TiBr* on Si-terminated C54-TiSi2(111)
functional: rev-vdW-DF2
d_min(Ti–Si), adsorbate Ti to surface Si: 2.57 Å
minimum Ti-Ti bond length between adsorbate and surface: 2.70 Å
intra-adsorbate Ti–Br bond length: 2.37 Å

Ti(cyclo[CCHCHCHCHCH]) adsorbed on Si/Ti-terminated Ti5Si3(0001)
functional: rev-vdW-DF2
remark: the program warned about an electronic state
d_min(Ti–Si), adsorbate Ti to surface Si: 2.53 Å
minimum Ti-Ti bond length between adsorbate and surface: 2.54 Å
d_min(C–Si), adsorbate C to surface Si: 1.99 Å
d_min(C–Ti), adsorbate C to surface Ti: 2.21 Å
d_min(H–Ti), adsorbate H to surface Ti: 2.13 Å
maximum Ti–C bond distance in the adsorbate: 2.30 Å